First-principles data

We ran r2SCAN+rVV10 on one Ne atom in amorphous Ga2O3 (remark: not checked against measurements; a learned potential made the glass) and found that its incorporation energy at the lowest-energy site (relative to the isolated gas species, negative if bound, median of 5 supercells) is 0.11 eV and its solution energy E<sub>sol</sub> including ZPE at the lowest-energy site (vs. the free gas, negative = bound, median of 5 cells) is 0.14 eV.